Calculated properties

ScAlO3 [C2/m], (001)-oriented surface, 12.8 Å slab
functional: LDA
remark: doubtful: it includes the strain energy of another functional's geometry
surface energy: 1.2 J/m2